Simulation summary

180° (100) domain wall of tetragonal BaTiO3, at -1.5% biaxial strain across the polar axis | DFT (PBEsol) (remark: the same calculation in r2SCAN+rVV10 missed its lab check) | DW width 2ξ from tanh fit 2.2 angstrom
R3c LiTaO3 with a 180° domain wall on (11-20), the Y wall, at -3% biaxial strain across the polar axis | r2SCAN+rVV10 | DW width 2ξ from tanh fit 2.7 angstrom
the 180° domain wall on (10-10) in R3c LiNbO3, the X wall, at -3% biaxial strain across the polar axis | DFT (PBEsol) | DW width 2ξ from tanh fit 1.8 angstrom
180° (100) domain wall of tetragonal KNbO3, at -1% biaxial strain across the polar axis | DFT (PBEsol) (remark: the same calculation in r2SCAN+rVV10 missed its lab check) | DW width 2ξ from tanh fit 2.0 angstrom